{"compound": "Mn2MoO5", "space_group": "I41/amd, no. 141", "system": "(001) surface plane", "method": "r2SCAN+U", "ionization energy [eV]": 5.52}
{"compound": "FeIr3", "space_group": "I4/mmm, no. 139", "method": "DFT (r2SCAN)", "spin-spiral rotation angle per unit length [° per nm]": 360, "modulation period of the spiral spin structure [Å]": 10}
{"compound": "NiTh3N2", "space_group": "Cmcm, no. 63", "method": "DFT (r2SCAN)", "volume [Å^3/atom]": 18.5}
{"compound": "CaMnSi2O6", "space_group": "C2/c", "method": "r2SCAN+U", "calculated electronic band gap [eV]": 3.69}
{"compound": "CoSnNbO6", "space_group": "P21, no. 4", "method": "r2SCAN+U+rVV10", "magnetic moment [Bohr magnetons per atom]": 0.00}
{"compound": "Co2O3", "space_group": "C2/m, no. 12", "method": "r2SCAN+U", "shear modulus [GPa]": 63, "tensile modulus [GPa]": 166}
{"compound": "Fe2SiO3Se", "space_group": "P-1, no. 2", "method": "r2SCAN+rVV10", "magnetic moment [Bohr magnetons per atom]": 0.00}
{"compound": "Fe2F7", "space_group": "R-3", "method": "r2SCAN+U", "maximum local moment m_max [μB]": 4.08, "saturation magnetization [T]": 0.12, "magnetic energy difference ΔE = E_other − E_FM (lowest-energy other order) [meV per magnetic atom]": -146}
{"compound": "Ba3Ti6Ta2O21", "space_group": "P63/mcm, no. 193", "method": "DFT (r2SCAN)", "shear strain at peak stress [%]": 14, "theoretical shear strength of the (001) planes in the a direction [GPa]": 9.8}
{"compound": "Cu3Zn2O5", "space_group": "C2/m, no. 12", "method": "DFT (r2SCAN)", "theoretical density [g/cm^3]": 6.68, "energy relative to competing phases [meV per atom]": 78, "E_coh per atom [eV per atom]": 3.92}
{"compound": "LuFeAl2", "space_group": "Cmcm", "method": "DFT (r2SCAN)", "B_0 [GPa]": 95}
{"compound": "MgC", "space_group": "P3, no. 143", "method": "r2SCAN+rVV10", "ΔE_f [eV per atom]": 0.06}